Formula  Space group  System  Theory  Remark  Surface energy [J/m2]  experimental value
bcc Fe  Im-3m  (001) surface, 11.3 Å film  RPBE  doubtful: it includes the strain energy of another functional's geometry  2.34  Fe (Im-3m): mean surface energy 2.17 J/m²
GeSiCSn(11-20) surface  #160  film thickness 7.5 Å  PBEsol  -  1.19  -
rock salt InP(001) surface  -  film thickness 16.4 Å  PBEsol  -  0.52  InP (F-43m): surface energy 0.86 J/m² (single crystal, (110) face, indentation bend fracture)
D03 GaFe3(110) surface  #225  film thickness 6.0 Å  PBEsol  -  2.25  -
Ga2NP(11-20) surface  #156  film thickness 5.3 Å  PBE  -  0.54  -
ruthenium niobium oxide (RuNbO4)  #65  (010) slab, film thickness 9.9 Å  PBEsol  -  0.82  -
calcium nickel silicide (CaNi2Si2)  #139  (100) slab, film thickness 3.9 Å  PBEsol  -  1.53  -
intermetallic Ta2W2Mo(010) surface  #8  film thickness 6.7 Å  EAM (force field)  -  2.29  -
TiCoSi  Pnma  (001) surface, 6.9 Å film  PBE  -  2.67  -
zinc blende CdSe(110) surface  -  film thickness 6.6 Å  LDA  doubtful: it includes the strain energy of another functional's geometry  0.45  -
yttrium cobalt carbide (YCoC2)  #38  (010) slab, film thickness 6.8 Å  PET-OMat-S (machine-learned potential)  -  2.29  -
titanium cobalt palladium germanide (Ti3CoPd2Ge3)  #38  (010) slab, film thickness 22.9 Å  r²SCAN  -  2.05  -
Pb2SSe  R-3m  (11-20) surface, 4.2 Å film  revPBE  doubtful: it includes the strain energy of another functional's geometry  0.06  -
lead silicide (Pb3Si5)  #160  (11-20) slab, film thickness 4.3 Å  LDA  doubtful: it includes the strain energy of another functional's geometry  0.74  -
copper oxide (CuO)  #131  (101) slab, film thickness 12.8 Å  PBE  -  0.60  -
Cu3In2AlO6  C2/m  (100) surface, 5.1 Å film  MACE-MPA-0 (machine-learned potential)  -  1.32  -